Q: What does r²SCAN give for Al4As3In2P3 in Cm, No. 8?
A: The hole effective mass (harmonic mean over directions) is 0.276 mₑ and the alloy formation enthalpy from the Cm parent compounds In2PAs and Al2PAs is 16.82 meV atom⁻¹.